formula & case & method & remark & result \\
\hline
model 3 of the SiO2/Si(001) interface & O atom (bonded to 2 Si at 1.66 Å with an angle of 155°; 1.8 Å from the defect's centre; at the interface) at a Si vacancy (charge +1; spin moment 1 μB; 0.6 Å into the Si from the interface) in a stack & HSE06 ΔSCF & atoms' shifts narrowly missed their lab check; one small model of the interface; the mean of any spin-split line; includes a wider rearrangement of the stack; atoms move off their sites; not converged with the cell's size & O 1s binding energy shift relative to the average inside the defect-free amorphous SiO2 -0.65 eV \\
low-density amorphous InGaZnO4 (5.24 g/cm³) & O atom (neighbours Ga at 1.87 Å (which has 4 O), Zn at 1.96 Å (4 O), In at 2.04 Å (5 O)), pristine structure from quench run 3 & r2SCAN ΔSCF & not checked against measurements; a learned potential made the glass & O 1s core-level shift (CLS) from the mean O binding energy in the pristine film 0.01 eV \\
α-cristobalite SiO2(101) slab with single (Q3) silanols at a coverage of 4.9 nm⁻² & O atom (in Cl3H3HfO4Ta; bonded to Ta and Hf; accepting an H bond from O) of the adsorbed product of the step Ta-O-H* + HfCl4 → Ta-O-HfCl3* + HCl (earlier: TaCl5 binds at O-H and loses Cl as HCl, then H2O replaces the grafted group's Cl with OH, releasing HCl (four times)), adsorbed at an areal density of 0.61/nm² & HSE06 ΔSCF on r2SCAN+rVV10 geometries & not checked against measurements; the product may have lower forms & O 1s XPS peak shift in binding energy, referenced to O with 2 bonded H neighbours in H2O vapour -3.45 eV \\
Al2O3 on GaN(0001) & O atom (bonded to 3 Al at 1.81 to 1.85 Å; 2.6 Å from the defect's centre; 5.0 Å into the amorphous Al2O3 from the interface at the Ga face (0001) of GaN) at an O vacancy (charge +2; 3.6 Å into the amorphous Al2O3 from the interface at the Ga face (0001) of GaN) in a stack & r2SCAN ΔSCF on HSE06 geometries & atoms' shifts narrowly missed their lab check; one small model of the interface; the glass has partly ordered; includes a wider rearrangement of the stack & O 1s core-level shift relative to the same atom in the defect-free structure 1.38 eV \\
(2×1)-reconstructed Si(100) surface with each dimer atom capped by one H & O atom (in ClOS; bonded to S, and to Si of the surface) of reacted SOCl2 (split into ClOS (on Si) and Cl (on Si)), adsorbed at an areal density of 0.85/nm² & PBEsol ΔSCF on r2SCAN+rVV10 geometries & not checked against measurements; other products may be lower & O 1s core-level shift (CLS) from the line of O bound to S in gas-phase SOCl2 -2.21 eV \\
monoclinic HfO2(001) on amorphous SiO2 & mean line of the regular O atoms inside the amorphous SiO2 in a stack & HSE06 ΔSCF & one small model of the interface; includes this model's interface dipole & O 1s core-level shift (CLS) referenced to the mean binding energy within the m-HfO2 layer 1.82 eV \\
amorphous In-Zn oxide (In:Zn = 1:1) & O atom (of those within 4 Å) whose 1s level changes most at an O vacancy (charge +2) & LAK ΔSCF on r2SCAN geometries & not checked against measurements; a learned potential made the glass; without the cell's charged background, about 0.2 eV higher per unit of positive charge; some sites aren't minima in HSE06; some sites include a lasting rearrangement of the glass & mean shift in O 1s core-electron binding energy (ΔCEBE) across 16 sites, measured from the oxygen average in the defect-free film 0.29 eV; O 1s BE shift vs. the defect-free film's O mean (lowest of 16 sites) -0.65 eV; shift in O 1s core-electron binding energy (ΔCEBE) from the O average of the film without defects, maximum of 16 sites 1.25 eV; O 1s XPS binding energy shift from the oxygen average of the defect-free film, mean of the 6 sites coordinated to 2 In and 2 Zn 0.36 eV; O 1s XPS binding energy shift from the oxygen average of the defect-free film, mean of the 4 sites coordinated to 3 In and 1 Zn 0.37 eV \\
amorphous Ga-Zn-O with Ga:Zn = 1:1 & O atom (neighbours Ga at 1.85 Å (which has 4 O), Ga at 1.87 Å (4 O), Zn at 2.00 Å (3 O), Zn at 2.43 Å (4 O); 3.48 Å from the defect) at an O vacancy (charge 0; the missing O was bonded to 2 Ga and 1 Zn; nearest metals Ga at 1.4 Å, Zn at 1.8 Å, Ga at 2.1 Å, Ga at 3.3 Å and Zn at 3.3 Å) & r2SCAN ΔSCF & not checked against measurements; a learned potential made the glass & O 1s core-level shift (CLS) from the mean O binding energy in the pristine film 0.23 eV \\